α-GaN, Mg–Fe defect pair (MgGa–FeGa), charge -1, Cs symmetry, local vibrational mode: the 3rd highest of 3, in a phonon gap by DFT-r2SCAN -> kinetic energy distribution (KED) fraction for the Mg atom in the defect 0.36, mode kinetic energy fraction on the top contributor of 3 nearby Ga atoms 0.10, modal KE fraction (nearby Ga, 2nd highest value of 3) 0.09, fraction of the mode's kinetic energy on a nearby Ga atom (3rd largest contribution among 3 such atoms) 0.08, squared amplitude of the normalized mass-weighted eigenvector on a Fe atom close to the defect 0.05, mode kinetic energy fraction on N at 2.04 Å from the defect's Mg 0.03
4H-SiC (P6$_{3}$mc), interstitial C neighboring a vanadium substitutional on Si, 4H polytype, charge 0, Cs symmetry, local vibrational mode: the 3rd highest of 3, mostly of atoms other than the defect's C, in a phonon gap by DFT-r2SCAN -> proportion of the vibrational mode's kinetic energy localised on one carbon atom 1.35 Å from the defect's carbon 0.47, fraction of the mode's kinetic energy on a nearby Si atom (larger contribution of 2 such atoms) 0.11, mode kinetic energy fraction on the smaller contributor of 2 nearby Si atoms 0.11, kinetic energy distribution (KED) fraction for the C atom in the defect 0.08, squared amplitude of the normalized mass-weighted eigenvector on a V atom 1.86 Å from the defect C 0.06
zinc blende GaAs, Si–N defect pair (SiGa–NAs), charge -1, Cs symmetry, local vibrational mode: the 3rd highest of 5 by DFT-r2SCAN -> kinetic energy distribution (KED) fraction for the Si atom in the defect 0.50, kinetic energy distribution (KED) fraction for the N atom in the defect 0.23, squared amplitude of the normalised mass-weighted eigenvector on a Ga atom 1.97 Å from the defect N, larger of 2 such values 0.10, lesser of the fractional contributions to the mode kinetic energy from the 2 Ga neighbours 1.97 Å away from the N of the defect 0.10, squared amplitude of the normalized mass-weighted eigenvector on a Ga atom 2.49 Å from the defect Si 0.03, angle between ⟨111⟩ and the displacement of the defect Si atom 19 deg
o-HfO$_{2}$ (Pca2$_{1}$), Si–Al defect pair (SiHf–AlHf), charge -1, C1 symmetry, local vibrational mode: the 3rd highest of 3 by DFT-r2SCAN (remark: may lie within the host's longitudinal optical band) -> kinetic energy distribution (KED) fraction for the Si atom in the defect 0.39, mode kinetic energy fraction on O at 1.67 Å from the defect's Si 0.32, mode kinetic energy fraction on O at 1.68 Å from the defect's Si 0.10, mode kinetic energy fraction on O at 1.66 Å from the defect's Si 0.03
diamond-cubic Ge (Fd-3m), S on Ge's site next to interstitial O, at the measured lattice, charge +2, Cs symmetry, local vibrational mode: the 3rd highest of 3 by DFT-r2SCAN -> kinetic energy distribution (KED) fraction for the S atom in the defect 0.67, squared amplitude of the normalized mass-weighted eigenvector on a Ge atom 2.39 Å from the defect S 0.09, squared amplitude of the normalised mass-weighted eigenvector on a Ge atom 2.57 Å from the defect S, larger of 2 such values 0.03, lesser of the fractional contributions to the mode kinetic energy from the 2 Ge neighbours 2.57 Å away from the S of the defect 0.03, squared amplitude of the normalized mass-weighted eigenvector on a Ge atom 1.80 Å from the defect O 0.03, angle between ⟨110⟩ and the displacement of the defect S atom 9 deg
hexagonal La$_{2}$O$_{3}$ (P$\bar{3}$m1), O–H defect pair (O$_{\mathrm{i}}$–H$_{\mathrm{i}}$), charge -1, at a 6-fold site of O, C2h symmetry, local vibrational mode: the 2nd highest of 5, an asymmetric O-H-O stretch by DFT-r2SCAN (remark: the structure may be metastable in r2SCAN) -> kinetic energy distribution (KED) fraction for the H atom in the defect 0.96, tilt of the defect H atom's oscillation direction away from the c-axis 29 deg
cubic InP (F$\bar{4}$3m), vacancy–Si defect pair (VP–SiIn), charge +1, Cs symmetry, local vibrational mode: the 3rd highest of 5, in a phonon gap by DFT-r2SCAN -> kinetic energy distribution (KED) fraction for the Si atom in the defect 0.25, squared amplitude of the normalised mass-weighted eigenvector on a P atom 2.29 Å from the defect Si, larger of 2 such values 0.16, lesser of the fractional contributions to the mode kinetic energy from the 2 P neighbours 2.29 Å away from the Si of the defect 0.16, mode kinetic energy fraction on the top contributor of 3 nearby In atoms 0.07, modal KE fraction (nearby In, 2nd highest value of 3) 0.05, fraction of the mode's kinetic energy on a nearby In atom (3rd largest contribution among 3 such atoms) 0.05
cubic Y$_{2}$O$_{3}$, Si–N defect pair (SiY–NO), charge 0, C1 symmetry, local vibrational mode: the 4th highest of 4, mainly a stretch of O-Si by DFT-r2SCAN -> mode kinetic energy fraction on O at 1.73 Å from the defect's Si 0.33, kinetic energy distribution (KED) fraction for the Si atom in the defect 0.27, squared amplitude of the normalized mass-weighted eigenvector on an O atom close to the defect 0.09, kinetic energy distribution (KED) fraction for the N atom in the defect 0.04, mode kinetic energy fraction on O at 1.72 Å from the defect's Si 0.04, mode kinetic energy fraction on O at 3.03 Å from the defect's N 0.02